Simulation summary

When F-containing amorphous HfO2 (restructured, HF uptake of 5.0 molecules nm⁻²) (in-plane supercell area: 1.20 nm2) is calculated with r2SCAN+rVV10 (remark: a rebuilt layer, which a real surface needn't reach; one patch of a glass that a learned potential made), the mean net atomic charge (Bader) before modification, surface Hf that gains 1 added F neighbours is 2.68 e, the Q_Bader (mean, after modification) of surface Hf bonded to 1 added F is 2.75 e, the mean back-bond length before the modification step for surface hafnium that takes up 1 added F (only bonds to fluorine and oxygen that remain intact) is 2.082 angstrom and the post-modification mean length of intact back-bonds to F and O at surface Hf sites with 1 added F is 2.110 angstrom.
We ran r2SCAN+rVV10 on initially bare Ag(111), after adsorbing 10.4 Cl per nm² (0.86 nm² cell) (remark: a rebuilt layer, which a real surface needn't reach) and found that its mean net atomic charge (Bader) before modification, surface Ag that gains 2 added Cl neighbours is -0.02 e, its Q_Bader (mean, after modification) of surface Ag bonded to 2 added Cl is 0.29 e, its initial mean bond distance to back-bonded Ag neighbors, intact bonds, for surface Ag that takes up 2 added Cl is 2.881 angstrom and its mean bond distance from surface Ag carrying 2 added Cl to its back-bonded Ag neighbours, intact bonds, after modification is 2.900 angstrom.
When the clean p(2×2)-reconstructed Si(100) surface with asymmetric (buckled) dimers after uptake of 3.4 HBr/nm² (in-plane supercell area: 1.18 nm2) is calculated with r2SCAN+rVV10, the mean net atomic charge (Bader) before modification, surface Si that gains 1 added Br neighbours is -0.35 e, the Q_Bader (mean, after modification) of surface Si bonded to 1 added Br is 0.54 e, the initial mean bond distance to back-bonded Si neighbors, intact bonds, for surface Si that takes up 1 added Br is 2.334 angstrom and the mean bond distance from surface Si carrying 1 added Br to its back-bonded Si neighbours, intact bonds, after modification is 2.373 angstrom.
When the AlN (0001) face bearing NH3 on one in four first-layer Al atoms and NH2 on all the others, once Cl has displaced 1.0 NH2/nm² (in-plane supercell area: 1.00 nm2) is calculated with r2SCAN+rVV10 (remark: the polar slab has an unscreened field), the mean net atomic charge (Bader) before modification, surface Al that gains 1 added Cl neighbours is 2.50 e, the Q_Bader (mean, after modification) of surface Al bonded to 1 added Cl is 2.49 e, the mean interatomic distance, prior to modification, along the Al–N back bonds that stay intact, for surface Al binding 1 added Cl is 1.898 angstrom and the dbb(Al–N), mean over intact back bonds, after modification, surface Al bonded to 1 added Cl is 1.871 angstrom.
When the initially bare NiSi(010) surface (Pnma, shortest axis b) at an adsorbed Cl coverage of 10.6 nm⁻² (in-plane supercell area: 1.13 nm2) is calculated with r2SCAN+rVV10 (remark: a rebuilt layer, which a real surface needn't reach; the starting surface has a lower form), the mean net atomic charge (Bader) before modification, surface Si that gains 1 added Cl neighbours is 0.29 e, the Q_Bader (mean, after modification) of surface Si bonded to 1 added Cl is 1.01 e, the average length of intact back bonds to Ni and Si before modification, for surface Si that bonds to 1 added Cl is 2.366 angstrom and the post-modification mean length of intact back-bonds to Ni and Si at surface Si sites with 1 added Cl is 2.308 angstrom.
We ran r2SCAN+rVV10 on Cl/GaAs(110) with 11.8 Cl atoms nm⁻² adsorbed on the originally clean surface (in-plane supercell area: 1.35 nm2) (remark: a rebuilt layer, which a real surface needn't reach) and found that its Bader charge before modification (mean), lifted surface Ga bonded to 2 added Cl is 0.68 e, its average Bader charge after modification on lifted surface Ga bonded to 2 added Cl is 0.95 e, its initial mean length of the Ga–As back bonds that survive modification, for surface Ga that ends up lifted and bonded to 2 added Cl is 2.417 angstrom and its d_avg of uncleaved gallium–arsenic back bonds once the surface is modified (lifted surface Ga carrying 2 added Cl) is 2.441 angstrom.
When initially bare anatase TiO2(101), after replacing 0.9 O per nm² by S (1.16 nm² cell) is calculated with r2SCAN+rVV10, the mean net atomic charge (Bader) before modification, surface Ti that gains 1 added S neighbours is 2.31 e, the Q_Bader (mean, after modification) of surface Ti bonded to 1 added S is 2.22 e, the mean interatomic distance, prior to modification, along the Ti–O back bonds that stay intact, for surface Ti binding 1 added S is 1.971 angstrom and the dbb(Ti–O), mean over intact back bonds, after modification, surface Ti bonded to 1 added S is 1.955 angstrom.
We ran r2SCAN+rVV10 on initially bare Mo(110), after adsorbing 3.6 F per nm² (0.84 nm² cell) and found that its mean net atomic charge (Bader) before modification, surface Mo that gains 1 added F neighbours is -0.07 e, its Q_Bader (mean, after modification) of surface Mo bonded to 1 added F is 0.17 e, its initial mean bond distance to back-bonded Mo neighbors, intact bonds, for surface Mo that takes up 1 added F is 2.695 angstrom and its mean bond distance from surface Mo carrying 1 added F to its back-bonded Mo neighbours, intact bonds, after modification is 2.713 angstrom.
We ran r2SCAN+rVV10 on Si0.5Ge0.5(100)-(2×1) with one H per dimer atom, at an adsorbed HF amount of 2.4 nm⁻² (in-plane supercell area: 1.23 nm2) (remark: a rebuilt layer, which a real surface needn't reach; one random arrangement of the alloy) and found that its mean net atomic charge (Bader) before modification, surface Ge that gains 1 added H neighbours is 0.09 e, its Q_Bader (mean, after modification) of surface Ge bonded to 1 added H is 0.45 e, its mean length of the intact back bonds to Ge, Si before the modification (surface Ge bonded to 1 H of the added atoms) is 2.412 Å and its mean length of the intact back bonds to Ge, Si after the modification (surface Ge bonded to 1 H of the added atoms) is 2.385 Å.
When initially clean w-ZnO(10-10) after exchanging 6.0 O per nm² for 2 F each (in-plane supercell area: 1.34 nm2) is calculated with r2SCAN+rVV10, the Bader charge before modification (mean), lifted surface Zn bonded to 3 added F is 1.24 e and the average Bader charge after modification on lifted surface Zn bonded to 3 added F is 1.44 e.
We ran r2SCAN+rVV10 on the H-terminated Ge(111) surface, one H atop each top Ge atom, after I substitution of 0.8 H nm⁻² (in-plane supercell area: 1.25 nm2) and found that its mean net atomic charge (Bader) before modification, surface Ge that gains 1 added I neighbours is 0.31 e, its Q_Bader (mean, after modification) of surface Ge bonded to 1 added I is 0.24 e, its initial mean bond distance to back-bonded Ge neighbors, intact bonds, for surface Ge that takes up 1 added I is 2.438 angstrom and its mean bond distance from surface Ge carrying 1 added I to its back-bonded Ge neighbours, intact bonds, after modification is 2.441 angstrom.
When OH-bearing a-InGaZnO4 + 5.2 HF(ads)/nm² in a rearranged geometry (in-plane supercell area: 1.16 nm2) is calculated with r2SCAN+rVV10 (remark: a rebuilt layer, which a real surface needn't reach; one patch of a glass that a learned potential made), the mean net atomic charge (Bader) before modification, surface In that gains 1 added F neighbours is 1.98 e, the Q_Bader (mean, after modification) of surface In bonded to 1 added F is 2.03 e, the mean interatomic distance, prior to modification, along the In–O back bonds that stay intact, for surface In binding 1 added F is 2.182 angstrom and the dbb(In–O), mean over intact back bonds, after modification, surface In bonded to 1 added F is 2.166 angstrom.
We ran r2SCAN+rVV10 on F-containing amorphous Al2O3 (restructured, HF uptake of 3.6 molecules nm⁻²) (in-plane supercell area: 1.11 nm2) (remark: a rebuilt layer, which a real surface needn't reach; one patch of a glass that a learned potential made) and found that its mean net atomic charge (Bader) before modification, surface Al that gains 2 added F neighbours is 2.59 e, its Q_Bader (mean, after modification) of surface Al bonded to 2 added F is 2.62 e, its mean back-bond length before the modification step for surface aluminum that takes up 2 added F (only bonds to fluorine and oxygen that remain intact) is 1.833 angstrom and its post-modification mean length of intact back-bonds to F and O at surface Al sites with 2 added F is 1.778 angstrom.
We ran r2SCAN+rVV10 on the hydroxylated monoclinic ZrO2(-111) surface bearing 4.5 bridging OH/nm², after 3.0 OH/nm² were substituted by Cl (in-plane supercell area: 1.33 nm2) and found that its mean net atomic charge (Bader) before modification, surface Zr that gains 1 added Cl neighbours is 2.68 e, its Q_Bader (mean, after modification) of surface Zr bonded to 1 added Cl is 2.65 e, its mean interatomic distance, prior to modification, along the Zr–O back bonds that stay intact, for surface Zr binding 1 added Cl is 2.173 angstrom and its dbb(Zr–O), mean over intact back bonds, after modification, surface Zr bonded to 1 added Cl is 2.156 angstrom.
When 2D MoS2 (one monolayer thick) after uptake of 2.9 H atoms per nm² (in-plane supercell area: 1.40 nm2) is calculated with r2SCAN+rVV10, the mean net atomic charge (Bader) before modification, surface Mo that gains 1 added H neighbours is 1.33 e, the Q_Bader (mean, after modification) of surface Mo bonded to 1 added H is 1.37 e, the mean interatomic distance, prior to modification, along the Mo–S back bonds that stay intact, for surface Mo binding 1 added H is 2.403 angstrom and the dbb(Mo–S), mean over intact back bonds, after modification, surface Mo bonded to 1 added H is 2.427 angstrom.
We ran r2SCAN+rVV10 on Cl-substituted bixbyite Y2O3(111) (initially bare, 3.1 O nm⁻² replaced, 2 Cl for each) (in-plane supercell area: 1.94 nm2) (remark: a rebuilt layer, which a real surface needn't reach) and found that its mean net atomic charge (Bader) before modification, surface Y that gains 2 added Cl neighbours is 2.19 e, its Q_Bader (mean, after modification) of surface Y bonded to 2 added Cl is 2.19 e, its mean interatomic distance, prior to modification, along the Y–O back bonds that stay intact, for surface Y binding 2 added Cl is 2.265 angstrom and its dbb(Y–O), mean over intact back bonds, after modification, surface Y bonded to 2 added Cl is 2.256 angstrom.